DFT results

We ran DFT-PBEsol on HfZr2TiO8 in C222 and found that its E_f is -3.44 eV atom⁻¹. When a neutral Ga monovacancy (V_Ga) (next to 3 As and 1 Sb) in CuPt-ordered GaAs0.5Sb0.5 (28-site supercell) is calculated with DFT-PBE, the D(E) averaged from about 0.4 eV below to about 0.4 eV above E_F is 0.304 states/eV per atom. We ran DFT-PBE on the (11-20) surface of TiS in P-6m2 (4.9 Å film) and found that its WF is 3.88 eV. When GeSb2Te4 in R-3m is calculated with DFT-PBEsol, the E_f is -0.02 eV atom⁻¹. Measurements on it find a formation enthalpy of -79.14 kJ/mol (layered tetradymite-like, 298 K, silver-saturated, extrapolated from 455-505 K, EMF of galvanic cells). We ran PET-OMAD-S (machine-learned potential) on SnGeSi22 in P1, triclinic and found that its aggregate compressional wave velocity V_P is 7.329 km/s, its polycrystalline shear wave velocity is 4.145 km/s and its θ_D from elastic constants is 500.6 K. When a substitutional N impurity at the C site (N_C) (site 4 of 5) in GeC in P3m1, trigonal (sublattice concentration 1/20) is calculated with DFT (LDA) (remark: doubtful: it includes the strain energy of another functional's geometry), the substitutional energy is -0.36 eV. When a (100)-oriented surface of IrNbSi in Pnma, orthorhombic (9.6-Å-thick slab) is calculated with PW91 (remark: doubtful: it includes the strain energy of another functional's geometry), the surface energy σ is 2.94 J/m². When a film with its surfaces parallel to the (100) planes of AlNaSi (ca. 8 Å thick, outermost aluminum exchanged for zinc) is calculated with r2SCAN+D3(BJ) (remark: doubtful), the D(E) averaged from about 0.2 eV below to about 0.2 eV above E_F is 0.618 states/eV per atom.